We ran r²SCAN+SOC on tetragonal NbHf3CN2 (space group I4mm, #107) and found that its density of states within about 0.2 eV of the Fermi energy is 0.355 states/eV per atom.

We ran hybrid DFT (HSE06) on the (11-20) surface of LaNiO6I (space group P312) (5.2 Å film) and found that its average nearest-neighbour interatomic distance is 1.891 Å, its film thickness t from the outermost nuclear positions is 4.215 Å and its smallest interatomic separation is 1.787 Å.

We ran SCAN+rVV10 on the (101) surface of Ru2PtAl3 (space group P4/mmm) (11.4 Å film) and found that its work function Φ is 4.06 eV.

We ran r²SCAN+SOC on tetragonal InCuPd2 (space group I4/mmm, #139) and found that its heat of formation is -0.44 eV atom⁻¹.